Within DFT (PBEsol), HfSiS (P4/nmm) is found to have a Voigt–Reuss–Hill shear modulus of 99.44 GPa, an E<sub>VRH</sub> of 243.3 GPa, a C<sub>11</sub> of 266.1 GPa, a C<sub>12</sub> of 94.49 GPa, a C<sub>13</sub> of 83.17 GPa and a C<sub>33</sub> of 266.5 GPa. When Te (P3121) is measured, the shear modulus is 16.7 GPa (A8), the Young's modulus is 41.3 GPa (298 K, crystallographic direction not reported), the C11 is 33 GPa (single crystal), the C12 is 9.1 GPa (single crystal), the C13 is 24.9 GPa (single crystal) and the C33 is 72.2 GPa (trigonal, single crystal). t-Te was studied in DFT (PBEsol) (remark: doubtful), where its Voigt–Reuss–Hill shear modulus equals 28.67 GPa, its E<sub>VRH</sub> equals 71.98 GPa, its C<sub>11</sub> equals 73.70 GPa, its C<sub>12</sub> equals 20.11 GPa, its C<sub>13</sub> equals 44.32 GPa and its C<sub>33</sub> equals 97.03 GPa.